{"compound": "Ca2La2Ir", "space_group": "P4/mmm, No. 123", "method": "PET-OMAD-S (machine-learned potential)", "highest zone-centre vibration of the computed cell [cm⁻¹]": 214.7}
{"compound": "La4Sc2O9", "space_group": "Cm, No. 8", "method": "HSE06", "highest zone-centre vibration of the computed cell [cm⁻¹]": 615.5}
{"compound": "PbHg2ZnS4", "space_group": "Pmm2, No. 25", "method": "optB88-vdW", "highest zone-centre vibration of the computed cell [cm⁻¹]": 309.9}
{"compound": "Cu2CdSiSTeSe2", "space_group": "Cm, No. 8", "method": "HSE06", "highest zone-centre vibration of the computed cell [cm⁻¹]": 473.6, "energy of mixing from Cu2CdSiSTe3 and Cu2CdSiSSe3 in the Cm structure [meV/atom]": 5.873}
{"compound": "SrCaMgTeO6", "space_group": "Cm, No. 8", "method": "r²SCAN", "highest zone-centre vibration of the computed cell [cm⁻¹]": 765.0}
{"compound": "YBr3", "space_group": "C2/m", "method": "rVV10", "highest zone-centre vibration of the computed cell [cm⁻¹]": 211.0}
{"compound": "Na3Ca3P2Sb", "space_group": "P-62m", "method": "r2SCAN+D4", "highest zone-centre vibration of the computed cell [cm⁻¹]": 250.6}
{"compound": "Cs2CaZnAs2", "space_group": "P-4m2, No. 115", "method": "PBEsol", "highest zone-centre vibration of the computed cell [cm⁻¹]": 252.2}
{"compound": "K4BeBi2", "space_group": "R-3m, No. 166", "method": "HSE06", "highest zone-centre vibration of the computed cell [cm⁻¹]": 666.4}
{"compound": "MgBe3Te4", "space_group": "P-43m, No. 215", "method": "r²SCAN", "highest zone-centre vibration of the computed cell [cm⁻¹]": 477.5, "energy of mixing from BeTe and MgTe in the F-43m structure [meV/atom]": 68.91}
{"compound": "AlClIBr", "space_group": "P1, No. 1", "method": "HSE06+D3(BJ)", "highest zone-centre vibration of the computed cell [cm⁻¹]": 390.9, "energy of mixing from AlClBr2 and AlClI2 in the P1 structure [meV/atom]": 7.764}
{"compound": "Hg6S2TeSe3", "space_group": "P1, No. 1", "method": "r²SCAN", "highest zone-centre vibration of the computed cell [cm⁻¹]": 252.5, "energy of mixing from Hg3SSe2 and Hg3STe2 in the Cc structure [meV/atom]": 3.486}